## monoclinic Tb<sub>2</sub>NiSi<sub>2</sub> (space group C2/m)
r2SCAN results
remark: 4f moments left out
magnetic moment: 0.0 μB per atom

## cubic NaPrTe<sub>2</sub> (space group Fd-3m)
r²SCAN+rVV10 results
remark: 4f moments left out
magnetic moment: 0.0 μB per atom